formula & space group & case & theory & remark & result \\
\hline
HfZrO4 & Pc & F on O's site next to Si on Hf's site, polar orthorhombic phase, Hf and Zr in alternate (001) planes, charge -1, at a 4-fold site of O, C1 symmetry, atom: the defect's F, with 1 Hf, 2 Zr and 3 O as neighbours & HSE06 at r2SCAN's lattice & - & highest single-atom vibrational wavenumber with all other atoms frozen 472 1/cm \\
Ir & Fm-3m & cleavage through a sheet of interstitial F in the (111) plane, 3.91 F per nm² or 1 per 4 primitive cells of the plane, neutral cell, cut between atomic planes 2.22 Å apart & r2SCAN+rVV10 on r2SCAN geometries & not checked against measurements; r2SCAN probably overstates the clean faces' magnetism & change in unrelaxed cleavage energy per F atom with respect to the pristine crystal -5.06 eV; ideal cleavage strength (rigid separation, estimated at the opening where the r2SCAN stress peaks) 18.0 GPa; peak traction change Δσ_max/σ_max,0 relative to the pure crystal (estimated at the r²SCAN peak opening) -60.0 % \\
dititanium nitride (Ti2N) & P42/mnm, tetragonal & anti-rutile-type structure, in tension along [100], other stresses relaxed & r2SCAN & - & true stress σ at a tensile strain of 1% 1.59 GPa; true stress σ at a tensile strain of 2.5% 4.22 GPa; true stress σ at a tensile strain of 5% 8.99 GPa; true stress σ at a tensile strain of 7.5% 13.8 GPa; true stress σ at a tensile strain of 10% 18.1 GPa; true stress σ at a tensile strain of 12.5% 21.9 GPa \\
[Pt(C2O4)2]2− in water & - & square planar, singlet, ligand bound by 4 carboxyl O; ligand, in any protonation state: oxalate & B3LYP-D4/C-PCM with no outer waters & - & maximum harmonic vibrational wavenumber 1721 1/cm \\
beta-gallium(III) oxide & - & Ta dopant on a Ga site (Ta_Ga), on the Ga site with 6 O neighbours at a mean 2.00 Å, net spin 0 μB at charge +2 and 1 μB at charge +1 & HISS & the host also self-traps holes; such values missed their lab check & vertical optical emission energy, defect to valence band, charge +1 before capture 3.24 eV \\
non-crystalline In2O3 & - & O atom (bonded to 3 In; to 4 In without the defect; 3.04 Å from the defect) at interstitial H (charge -1; as H on metal; nearest metals In at 1.9 Å, In at 2.1 Å, In at 2.9 Å, In at 3.3 Å and In at 3.4 Å) & LAK on r2SCAN geometries & such values missed their lab check; a learned potential made the glass; usually not the lowest form at this charge & ¹⁷O NMR quadrupolar coupling parameter C_Q -3.20 MHz \\
O transfer to the surface (WO2Cl2* → WOCl2* + O*) on the Si-terminated (112) slab of tetragonal WSi2 with a preadsorbed Cl layer of 8.0 atoms nm⁻² & - & 1.24 nm² cell & rev-vdW-DF2 & this method missed its lab check on clean surfaces' barriers; the layer has a lower arrangement that the search missed; the surface itself rearranges; the layer rearranges into a higher form than its reference, and a lower one may exist; may include a further rebuilding of the surface & ETS relative to the gas-phase reactant 0.18 eV; difference in gas-referenced transition-state energy between the covered and clean surfaces (covered − clean) 2.03 eV \\
Zr(NMe2)4 adsorbed on bare wurtzite ZnO(10-10) & - & coverage 0.54 per nm², intact & r2SCAN+rVV10 & - & closest bonding distance of adsorbate Zr to surface O 2.18 Å; closest bonding distance of adsorbate N to surface Zn 2.01 Å; largest Δr(Zr–N) upon adsorption 0.343 Å; largest Δr(C–N) upon adsorption 0.035 Å; largest Δr(C–H) upon adsorption -0.018 Å \\
titanium disilicide (TiSi2) & Cmcm, orthorhombic & diffusion of interstitial Cl, on the way Cl takes a site of Si and pushes that atom out, in the fastest direction, along [001], under 1 bar of Cl2, as if the solution stayed dilute and no compound formed & RPBE + harmonic transition-state theory on rescaled r2SCAN geometries and vibrations & not checked against measurements; one hop wasn't confirmed by a DFT saddle, so a barrier may be higher; reaching this path from the most stable site may cost more & log10 permeability in atoms/(m·s) at 100 °C -73.8; log10 permeability in atoms/(m·s) at 400 °C -33.0; log10 permeability in atoms/(m·s) at 800 °C -14.0 \\
H-covered GaN(000-1) & - & reaction GaCl(g) + H* → GaHCl* (insertion in a surface bond) at a surface N atom, H on three top atoms in four, 1.05 nm² cell & transition-state theory on RPBE//r2SCAN+rVV10 & not checked against measurements & common logarithm of the barrier-crossing frequency per free site, in s⁻¹, from the gas at 1 Torr and 700 °C -2.8; common logarithm of the barrier-crossing frequency per free site, in s⁻¹, from the gas at 1 Torr and 900 °C -1.8; common logarithm of the barrier-crossing frequency per free site, in s⁻¹, from the gas at 1 Torr and 1100 °C -1.1; log10 of the rate constant in s⁻¹ from the adsorbed state at 700 °C 4.5; log10 of the rate constant in s⁻¹ from the adsorbed state at 900 °C 5.9; log10 of the rate constant in s⁻¹ from the adsorbed state at 1100 °C 7.0 \\
amorphous In-Zn oxide (In:Zn = 1:5) & - & Zn atom (bonded to 3 O; to 4 O without the defect; 1.87 Å from the defect) at an O vacancy holding one H (charge -1; as H on metal; the missing O was bonded to 1 In and 3 Zn; nearest metals Zn at 1.6 Å, Zn at 1.9 Å, In at 2.1 Å, Zn at 2.5 Å and Zn at 3.1 Å) & r2SCAN & not checked against measurements; a learned potential made the glass; it may ionize in a larger cell; metals trap two of the electrons, and in HSE06 such forms are almost never as stable as charge +1; without the cell's charged background, about 0.2 eV higher per unit of positive charge; with the core hole its sign may differ & ΔEB(Zn 1s, initial state) with respect to the pristine-film Zn average 0.33 eV; initial-state ΔBE(Zn 1s) vs. the same atom without the defect 0.60 eV \\
the gas-phase protolysis Pt(CH2CHCH2)2 + HI → Pt(CH2CHCH2)I + CH3CHCH2 & - & - & CCSD(T)//ωB97X-D3(BJ) & the same calculation in ωB97M-V missed its lab check on activation energies; its basis overbinds saddles with such heavy atoms, so the barrier is probably too low & relative enthalpy ΔH of the singlet TS in step 2 of 2 at 298 K (separated reactants as zero) -6.3 kJ/mol \\
Cr(CO)4(PH3)⁻ formation through loss of neutral CO in DEA to gaseous Cr(CO)5(PH3) & - & - & ωB97M-V//ωB97X-D3(BJ) & not checked against measurements & thermodynamic threshold energy at 0 K 0.17 eV \\
N2TaTi & I41/amd, tetragonal & diffusion of interstitial Mg, an ordered alloy & r2SCAN & not checked against measurements; a lower, disordered structure isn't counted & activation energy for migration in the [010] direction 1.39 eV; barrier to long-range 3D migration 1.55 eV; highest saddle-point energy along the Mg diffusion path relative to bulk Mg 8.80 eV; true interstitial energy above the ground-state configuration on a host lattice site 0.69 eV; migration barrier for purely interstitial diffusion, without occupying a host lattice site 0.86 eV \\
amorphous indium gallium oxide with an atomic In:Ga ratio of 2:1 & - & O atom (bonded to 3 In and 1 Ga at 2.10 to 2.24 Å), defect-free, quenched sample 5 & r2SCAN & such values missed their lab check; a learned potential made the glass & ¹⁷O NMR quadrupolar coupling parameter C_Q 2.66 MHz; asymmetry parameter of the nuclear quadrupole interaction 0.73 \\
diamond (carbon) & - & Pd substitutional (Pd_C), charge +1, spin 1/2, about C3v symmetry, nucleus: C with 3 C at 1.49 Å and 1 Pd at 1.86 Å, with the most spin & HSE06 & - & ¹³C isotropic hyperfine parameter a_iso 67.7 MHz; axial component b of the carbon-13 hyperfine tensor (A∥ = a + 2b) 55.2 MHz; local spin population from Voronoi analysis 0.433 electrons; s-projected spin magnetization within the atom's PAW sphere 0.019 electrons; local p-channel spin population (PAW-sphere projection) 0.294 electrons \\
HfO2(-111) (monoclinic, hydroxylated, 2.3 terminal OH nm⁻² + 2.3 bridging OH nm⁻²) & - & C atom (bonded to O and 3 C) of intact adsorbed tBuOH, coverage 0.76 per nm² & r2SCAN ΔSCF on r2SCAN+rVV10 geometries & not checked against measurements & core-level C 1s binding-energy shift (relative to C bonded to O and 3 C in gaseous tBuOH) -0.29 eV; initial-state part of the C 1s shift (relative to C bonded to O and 3 C in gaseous tBuOH) 0.87 eV; final-state (screening) part of the C 1s shift (relative to C bonded to O and 3 C in gaseous tBuOH) -1.16 eV \\
a shorted capacitor of polar (Pca21) Hf0.5Zr0.5O2 (001) between W(110) electrodes & - & 8 cation planes thick, ordered alloy, bcc W strained to fit the film, abrupt single-domain model, polarization counted from cubic fluorite, with Ti in place of the metal of the electrode's first plane at its top interface, polarized toward the top interface, at the interface that the polarization points away from & r2SCAN+rVV10 & not checked against measurements & N_contacts/A for Hf(film)–W(electrode) 15.1 per nm²; shortest Hf(film)–W(electrode) distance 2.92 Å; interatomic distance averaged over Hf(film)···W(electrode) contacts 3.48 Å \\
reaction Ni(EtCp)2* → Ni(EtCp)* + (EtCp)* on Ni/Si-terminated NiSi(111) precovered with 2.6 N(CH3)2 per nm² & - & 1.54 nm² cell & RPBE//rev-vdW-DF2 & a lower path may have been missed; any barrier to entering the layer is left out; only an estimate, as no saddle converged & ETS relative to the gas-phase reactant 2.07 eV \\
alpha-silicon nitride & - & Li dopant on a Si site (Li_Si), on the 6c site with 4 N neighbours at a mean 1.74 Å & DD-RSH-CAM & this charge state isn't settled & nearest-neighbour Li–N distance, charge state +1 1.91 Å; displacement of Li from the lattice site in charge state +1 1.23 Å \\
tungsten carbide (WC) & P-6m2, hexagonal & Ge diffusing by the vacancy mechanism, on C's site, paired with a vacancy of C & r2SCAN & - & Bader charge on Ge in the most stable configuration -0.52 e; magnetic moment of Ge in the lowest-energy state 0 Bohr magnetons; relaxation volume in the lowest-energy state 10.8 Å^3; shortest Ge-W distance in the lowest-energy state 2.33 Å; shortest Ge-C distance in the lowest-energy state 2.85 Å \\
glassy GeSe & - & reaction Ge-Ge + HF → Ge-F + H-Ge of one molecule with one Ge-Ge bond, at one 2.5 Å bond picked for a low product, with the attacked Ge bonded to 3 Se and 1 Ge, and the leaving Ge to 4 Ge at angles of 82°, 107° and 112° to the bond & r2SCAN on r2SCAN+rVV10 geometries & not checked against measurements; a learned potential made the glass & energy of the pre-reaction complex relative to the gas-phase molecule and the bare glass 0.20 eV \\
N on Si's site near the interface of pseudomorphic Si0.75Ge0.25 on Si(001) & - & 7.2 Å into the Si from interface 1, at a site bonded to 4 Si & r2SCAN & one site in one model; the same calculation in HSE06 missed its lab check & effective Hubbard correlation energy U of the defect at charge 0 0.49 eV \\
amorphous SiO2 with 4.1 OH per nm² & - & etch step (*O)Si(OH)3 + H2O(g) → *OH + Si(OH)4(g) (H2O breaking the last Si-O back bond, with a neighbouring group of the surface as the proton's relay; once the site has reacted with 1 H2O), at a site where one Si atom starts bonded to O at 1.61, O at 1.62, O at 1.63, O at 1.64 Å, 1.45 nm² cell & transition-state theory on HSE06-D3(BJ)//r2SCAN+rVV10 & r2SCAN+rVV10 missed its lab check on barriers; a higher saddle may lie on the way; one patch of a glass that a learned potential made; one site of one small amorphous model; the products lie above the transition state; the surface is metastable, as it has a lower form & log10 of the rate constant (s⁻¹) from the adsorbed state at 25 °C -10.7; log10 of the rate constant (s⁻¹) from the adsorbed state at 250 °C -1.0; log10 of the rate constant (s⁻¹) from the adsorbed state at 600 °C 4.1 \\
gaseous SiH2(OMe)2 & - & name: dimethoxysilane & G0W0@ωB97X-D3(BJ)//ωB97X-D3(BJ) & - & ionization energy of occupied level 1, counted from the highest, degenerate levels grouped 11.1 eV; ionization energy of occupied level 2, counted from the highest, degenerate levels grouped 11.4 eV; ionization energy of occupied level 3, counted from the highest, degenerate levels grouped 11.5 eV; ionization energy of occupied level 4, counted from the highest, degenerate levels grouped 12.5 eV; ionization energy of occupied level 5, counted from the highest, degenerate levels grouped 12.9 eV; ionization energy of occupied level 6, counted from the highest, degenerate levels grouped 14.4 eV \\
amorphous indium gallium oxide with an atomic In:Ga ratio of 1:1 & - & O atom (bonded to 1 In and 2 Ga; 2.73 Å from the defect) at an O vacancy (charge 0; the missing O was bonded to 3 In and 1 Ga; nearest metals In at 1.7 Å, Ga at 1.8 Å, In at 2.2 Å, In at 2.6 Å and Ga at 3.0 Å) & HSE06 on r2SCAN geometries & such values missed their lab check; a learned potential made the glass & ¹⁷O NMR quadrupolar coupling parameter C_Q 6.12 MHz \\
indium gallium zinc oxide (ZnInGaO4) & R3m, rhombohedral & Sr dopant on an In site (Sr_In), ordered model, charge -1, no free-carrier scattering, 1e20 defects/cm³, averaged over directions & PBEsol (partly with r2SCAN force constants) + T-matrix and Boltzmann transport & the same calculation in r2SCAN missed its lab check on dopants that give free carriers; the defect's scattering is probably a little low; the real, disordered material conducts heat much less well & κph at room temperature for a 20 nm phonon-boundary scattering length 5.25 W/(m K); κph at room temperature for a 100 nm phonon-boundary scattering length 9.22 W/(m K); κph at room temperature for a 1000 nm phonon-boundary scattering length 15.3 W/(m K) \\
the gas-phase oxidative addition Rh(CH2CHCH2)(CO) + HF → RhH(CH2CHCH2)F(CO) & - & - & PBE0-D3(BJ)//ωB97X-D3(BJ) & the same calculation in ωB97M-V missed its lab check on transition metals' reaction enthalpies & heat of reaction ΔH at 298 K -9.8 kJ/mol \\
layered hexagonal (held flat) ZnO with S on 2.08% of the anion sites & - & stress-free, Zn48O47S cell & r2SCAN+rVV10 & - & ECN(Zn) 4.3; average length of bonds to Zn 2.024 Å; ECN(O) 4.3; average length of bonds to O 2.022 Å; ECN(S) 4.8; average length of bonds to S 2.274 Å \\
aluminum nitride (AlN) & - & Hf–vacancy complex (Hf_Al–v_Al), charge 0, spin 1, about Cs symmetry, nucleus: Hf with 5 N at 1.95 to 2.60 Å, part of the defect, 4.3 Å from the atom with the most spin & DD-PBE0 on HSE06 geometries & the isotropic part lacks core polarization & ¹⁷⁷Hf Fermi contact hyperfine interaction -0.95 MHz; dipolar ¹⁷⁷Hf hyperfine coupling constant T (A∥ = a_iso + 2T) 0.27 MHz \\
a-InGaZnO (In:Ga:Zn = 1:3:2) & - & Zn atom (neighbours O at 2.03 and 2.11 Å; H at 1.58 Å; nearest metal Zn at 2.48 Å; 1.58 Å from the defect) at an O vacancy with one H 2.6 Å away (charge -1; as H on metal; the missing O was bonded to 1 Ga and 3 Zn; the metals nearest to the vacant site are Ga at 1.5 Å, Zn at 1.7 Å, Zn at 1.8 Å, Zn at 3.0 Å and Ga at 3.3 Å) & HSE06 on r2SCAN geometries & such values missed their lab check; a learned potential made the glass; metals trap two of the electrons, and in HSE06 such forms are almost never as stable as charge +1 & ⁶⁷Zn NQCC (C_Q) -25.6 MHz; asymmetry parameter of the nuclear quadrupole interaction 0.56 \\
GaSb(110) clean surface & - & reaction Zn(CH3)2(g) → ZnCH3* + CH3* (dissociative adsorption; ZnCH3 goes to the Sb atom and CH3 to the Ga atom) at two bonded surface atoms (bare Ga and bare Sb), 1.58 nm² cell & r2SCAN+rVV10 & - & qB(reacting Sb, TS) -0.42 e; qB(reacting Ga, TS) 0.47 e; qB(reacting Zn, TS) 0.77 e; qB(reacting C, TS) -0.50 e \\